DFT results

According to ωB97M-V//r2SCAN+rVV10, the reaction N-H* + Hf(OMe)4 → N-Hf(OMe)3* + MeOH (first ligand exchange) on β-Si<sub>3</sub>N<sub>4</sub>(0001) surface with 6.0 NH<sub>2</sub>/nm² and 6.0 NH/nm² (1.50 nm² surface cell) (remark: not checked against measurements) has an adsorption energy prior to reaction, negative for binding of -1.24 eV, a reaction energy after desorption of the gaseous product, relative to the separated reactants of 0.11 eV, a reaction energy for the lowest-energy site found, between separated reactants and separated products of -0.53 eV, a product-complex energy relative to the separated reactants (products adsorbed, not yet desorbed) of -0.73 eV and a desorption energy of the volatile product of 0.83 eV.

According to RPBE//r2SCAN+rVV10, the etch step (*CH2)(*O)2SiF + HCl(g) → (*O)2SiClF + *CH3 (HCl breaking the Si-C back bond; CH2 in place of one of the site's O neighbours) on hydroxylated α-cristobalite SiO<sub>2</sub>(101) with 4.9 single silanols per nm² (1.63 nm² surface cell) (remark: not checked against measurements) has a pre-reaction adsorption energy, negative for a bound state of -0.16 eV and a reaction energy relative to the separated reactants of 1.07 eV.

According to RPBE//r2SCAN+rVV10, the reaction AsH3(g) + H* → AsH2* + H2(g) (exchange with a surface group; the two bonds swap partners) at a surface Ge atom on Ge(111) surface with H termination (1.25 nm² surface cell) (remark: not checked against measurements) has an adsorption energy prior to reaction, negative for binding of 0.12 eV, a reaction energy after desorption of the gaseous product, relative to the separated reactants of -0.28 eV, a product-complex energy relative to the separated reactants (products adsorbed, not yet desorbed) of -0.28 eV and a desorption energy of the volatile product of 0.00 eV.

According to ωB97M-V//r2SCAN+rVV10, the etch step (*Si)SiH(OH)2 + H2O(g) → *SiH + SiH(OH)3(g) (H2O breaking the last Si-Si back bond) on Si(111):H with one H per top Si (1.15 nm² surface cell) (remark: not checked against measurements) has a pre-reaction adsorption energy, negative for a bound state of -0.39 eV, a ΔE<sub>r</sub> from isolated reactants to desorbed products of -0.93 eV, a final-state energy before desorption, relative to the separated reactants of -1.16 eV and an energy to desorb the gaseous product of 0.23 eV.

At the rev-vdW-DF2//r2SCAN+rVV10 level, the reaction SiCl2(g) + CH3* → CH2(SiHCl2)* (insertion in a surface bond) at a surface C atom on 4H-polytype SiC(000-1) otherwise covered by H (next to an H-covered C atom, in-plane cell area 0.98 nm²) (remark: not checked against measurements) shows an adsorption energy prior to reaction, negative for binding of -0.32 eV and a reaction energy from separated reactants to product of -1.31 eV.

According to RPBE//r2SCAN+rVV10, the reaction SiH3CH3(g) → SiH3* + CH3* (dissociative adsorption) at the two atoms of one dimer (bare Ge and bare Ge) on otherwise H-passivated Si(001)-2×1 surface (2.36 nm² surface cell) (remark: not checked against measurements) has an adsorption energy prior to reaction, negative for binding of 0.19 eV and a reaction energy from separated reactants to product of -0.96 eV.

According to r2SCAN+rVV10, the reaction OH* + aniline → NHPh* + H2O (surface group's replacement) on hydroxyl-terminated α-Al<sub>2</sub>O<sub>3</sub>(0001), 15.3 bridging OH per nm² (1.37 nm² surface cell) (remark: not checked against measurements) has an adsorption energy prior to reaction, negative for binding of -0.72 eV and a reaction energy for the lowest-energy site found, between separated reactants and separated products of 0.76 eV.

At the r2SCAN+rVV10 level, the reaction N-H* + ZrCp(NMe2)3 → N-Zr(C5H5)(NMe2)2* + HNMe2 (first ligand exchange) on AlN(10-10), with one NH2 on each top Al and one H on each top N (0.93 nm² cell) (remark: not checked against measurements) shows an adsorption energy prior to reaction, negative for binding of -0.94 eV, a reaction energy after desorption of the gaseous product, relative to the separated reactants of -0.44 eV, a reaction energy for the lowest-energy site found, between separated reactants and separated products of -0.57 eV and a product-complex energy relative to the separated reactants (products adsorbed, not yet desorbed) of -0.23 eV.